Calculated properties

the aluminum tungsten oxide Al6WO12 (R-3) was studied in HSE06@PBE, where its calculated energy band gap equals 4.89 eV.

the hafnium titanium oxide Hf3TiO8 (Immm) was studied in MACE-MPA-0 (machine-learned potential), where its volume equals 12.2 Å3/atom.

Within r2SCAN, substitutional boron on the carbon site in calcite-type CdCO3 (25% B) (remark: doubtful) is found to have a total spin magnetic moment of the cell of 0.999 Bohr magnetons.

Within rSCAN, claudetite (As2O3) (P21/c) is found to have a calculated energy band gap of 4.10 eV. Measurements on As2O3 (P21/c) find a band gap of 4.0 eV (monoclinic).

Al2PAs (11-20) (R3m) (9.9 Å film) was studied in HSE06, where its calculated direct band gap equals 1.932 eV.

Within r2SCAN, GaTaTe4 (P2/m) is found to have a calculated energy band gap of 0.00 eV.

Within PBE+D3(BJ), substitutional arsenic on the sulfur site in demicheleite-(Cl) (BiSCl) (Pnma) (1 in 8) is found to have a length of lattice vector a of 7.864 Å, a lattice parameter b of 4.013 Å, a unit cell dimension c of 9.669 Å, a mean dopant-site bond length (CN = 3) of 2.813 Å and a volumetric strain based on volume per atom of 0.596 %.

Mn substituting for Si (site 1 of 3) in Ge4Si3C (P3m1) (8.33% Mn) was studied in LDA, where its electronic DOS in a window of about ±0.4 eV centered on the Fermi energy equals 0.173 states/eV per atom, its spin polarisation of the electronic states near the Fermi level equals 10.36 %, its total spin magnetic moment of the cell equals 3.416 Bohr magnetons and its largest local magnetic moment (spin contribution) equals 2.943 Bohr magnetons.

Within PET-OMAD-S+D3(BJ) (machine-learned potential), TlGaGe2Te2 (R3m) is found to have a volume of 27.7 Å3/atom.

Within HSE06, a neutral Au vacancy in RbAuSe (Cmcm) (under +1.5% of biaxial strain in the (001) plane, 24-atom cell) is found to have a calculated maximum gap around the Fermi energy of 2.475 eV, a calculated energy separation between the highest filled and lowest empty states of 0.000 eV, a total spin magnetic moment of the cell of 0.985 Bohr magnetons and a largest local magnetic moment (spin contribution) of 0.122 Bohr magnetons.

GaAl3P4 (Cc) was studied in r²SCAN+D3(BJ) (remark: doubtful: it includes the strain energy of another functional's geometry), where its enthalpy of formation equals -0.67 eV atom⁻¹.

A neutral tellurium monovacancy (site 6 of 6) in cadmium mercury telluride CdHgTe2 (Cm) (36-atom cell, from the pure elements) was studied in PET-OMat-S (machine-learned potential), where its E_form equals 1.37 eV.